amorphous indium gallium zinc oxide with an atomic ratio of In:Ga:Zn = 3:2:1, In atom (bonded to 6 O; 2.77 Å from the defect) at interstitial H (charge +1; as a hydroxyl; nearest metals Ga at 2.5 Å, In at 2.6 Å, In at 2.7 Å, In at 2.8 Å and In at 2.8 Å) | LAK on r²SCAN geometries (remark: such values missed their lab check, which had only other elements; a learned potential made the glass) | ¹¹⁵In C_Q: -184 MHz
amorphous ternary oxide containing indium and zinc in a mole ratio of 1 to 5, In atom (bonded to 5 O; to 4 O without the defect; 3.72 Å from the defect) at an O vacancy holding one H (charge -1; as H on metal; the missing O was bonded to 2 In and 2 Zn; nearest metals Zn at 1.8 Å, In at 2.3 Å, In at 2.4 Å, Zn at 2.7 Å and Zn at 3.6 Å) | LAK on r²SCAN geometries (remark: such values missed their lab check, which had only other elements; a learned potential made the glass; it may ionize in a larger cell; metals trap two of the electrons, and in HSE06 such forms are almost never as stable as charge +1) | ¹¹⁵In C_Q: -230 MHz
amorphous In-Ga oxide (In:Ga = 1:2), In atom (bonded to 5 O; 3.69 Å from the defect) at an O vacancy holding one H (charge -1; as H on metal; the missing O was bonded to 2 In and 2 Ga; nearest metals In at 1.8 Å, Ga at 2.0 Å, In at 2.1 Å, Ga at 2.5 Å and Ga at 3.7 Å) | HSE06 on r²SCAN geometries (remark: such values missed their lab check, which had only other elements; a learned potential made the glass; metals trap two of the electrons, and in HSE06 such forms are almost never as stable as charge +1) | ¹¹⁵In C_Q: 188 MHz
amorphous ternary oxide containing indium and zinc in a mole ratio of 1 to 1, In atom (with a share of the trapped electrons; neighbours O at 2.08, 2.11, 2.45 and 2.55 Å; nearest metal Zn at 2.55 Å; 1.84 Å from the defect) at an O vacancy (charge 0; the missing O was bonded to 1 In and 2 Zn; nearest metals Zn at 1.7 Å, In at 1.8 Å, Zn at 2.3 Å, Zn at 3.4 Å and Zn at 3.5 Å) | LAK on r²SCAN geometries (remark: such values missed their lab check, which had only other elements; a learned potential made the glass; the structure isn't a minimum in HSE06; the sign means little, as η is near 1) | ¹¹⁵In C_Q: -420 MHz | EFG tensor asymmetry: 0.87
amorphous indium gallium zinc oxide with an atomic ratio of In:Ga:Zn = 3:1:2, In atom (bonded to 6 O; 3.63 Å from the defect) at an O vacancy with one H 3.6 Å away (charge -1; as H on metal; the missing O was bonded to 3 In and 1 Ga; the metals nearest to the vacant site are Zn at 1.5 Å, Ga at 1.6 Å, In at 2.5 Å, Zn at 2.8 Å and Zn at 3.5 Å) | LAK on r²SCAN geometries (remark: such values missed their lab check, which had only other elements; a learned potential made the glass; it may ionize in a larger cell; metals trap two of the electrons, and in HSE06 such forms are almost never as stable as charge +1) | ¹¹⁵In C_Q: -174 MHz
amorphous In-Ga-Zn oxide (In:Ga:Zn = 3:1:1), In atom (bonded to 4 O; 3.09 Å from the defect) at interstitial H (charge -1; as a hydroxyl; nearest metals Ga at 2.5 Å, In at 2.7 Å, Ga at 2.7 Å, In at 2.9 Å and Ga at 3.1 Å) | HSE06 on r²SCAN geometries (remark: such values missed their lab check, which had only other elements; a learned potential made the glass; it may ionize in a larger cell; metals trap two of the electrons, and in HSE06 such forms are almost never as stable as charge +1; includes a lasting rearrangement of the glass) | ¹¹⁵In C_Q: 213 MHz
amorphous In-Ga oxide (In:Ga = 1:1), In atom (bonded to 5 O; 2.69 Å from the defect) at two interstitial H from a split H2 (charge 0; as one H on metal and a hydroxyl; the metals nearest to either H are In at 1.8 Å, Ga at 2.3 Å, In at 2.7 Å, In at 2.7 Å and In at 2.8 Å) | r²SCAN (remark: such values missed their lab check, which had only other elements; a learned potential made the glass) | ¹¹⁵In C_Q: 269 MHz | EFG tensor asymmetry: 0.43
amorphous indium gallium zinc oxide with an atomic ratio of In:Ga:Zn = 10:1:1, In atom (bonded to 6 O; 3.38 Å from the defect) at interstitial H (charge -1; as a hydroxyl; nearest metals In at 2.7 Å, In at 2.8 Å, Zn at 2.9 Å, In at 3.2 Å and In at 3.3 Å) | LAK on r²SCAN geometries (remark: such values missed their lab check, which had only other elements; a learned potential made the glass; it may ionize in a larger cell; metals trap two of the electrons, and in HSE06 such forms are almost never as stable as charge +1) | ¹¹⁵In C_Q: 187 MHz